Calculated properties

| crystal | symmetry | theory | result |
|---|---|---|---|
| Rb$_2$H$_4$TeO$_6$ | C2/c | r²SCAN+rVV10 | hole effective mass along [10−1] 42 m_0; b-axis hole mass m$_h$,b 46 m_0 |
| GeO2 | P6322 | r²SCAN | hole effective mass in the ab plane 6.3 m_0; m$_h$* (∥ c) 1.9 m_0 |
| HfP2O6Cl2 | P-3m1 | r²SCAN+rVV10 | hole effective mass in the ab plane 9.4 m_0; m$_h$* (∥ c) 5.7 m_0 |
| arsenous iodide | R-3 | r²SCAN+rVV10 | hole effective mass in the ab plane 1.7 m_0; m$_h$* (∥ c) 2.5 m_0 |
| C$_8$H$_{18}$I$_4$Si$_2$ | P-1 | r²SCAN+rVV10 | hole effective mass m$_h$* at 12° from the (001) normal 0.80 m_0; hole effective mass m$_h$* at 10° from [100] 1.4 m_0; effective mass of holes at 12° to the ac-plane normal 3.1 m_0 |
| PdInTaO6 | P42nm | r²SCAN | hole effective mass in the ab plane 3.1 m_0; m$_h$* (∥ c) 18 m_0 |
| KCaPrBr$_6$ | P-31c | r²SCAN+rVV10 | hole effective mass in the ab plane 12 m_0; m$_h$* (∥ c) 1.1 m_0 |
| trizirconium tetranitride | R-3m | r²SCAN | hole effective mass in the ab plane 0.48 m_0; m$_h$* (∥ c) 0.45 m_0 |
| Ra$_2$TiTaO$_6$ | I4/mmm | r²SCAN+U | hole effective mass in the ab plane 3.2 m_0 |
| Gd$_2$Zn(SO$_4$)$_2$(TeO$_3$)$_2$ | P-1 | r²SCAN | hole effective mass m$_h$* at 3° from [100] 1.9 m_0; m* of holes at 15° from the c-axis 35 m_0; effective mass of holes at 2° to the ac-plane normal 49 m_0 |
| CeYO$_2$S | P3m1 | r²SCAN | hole effective mass in the ab plane 17 m_0 |
| KSrNbSe$_4$ | P2$_1$/m | r²SCAN+rVV10 | b-axis hole mass m$_h$,b 0.44 m_0; hole effective mass along a direction 6° from [10−1] 2.0 m_0; hole effective mass along a direction 8° from [101] 6.7 m_0 |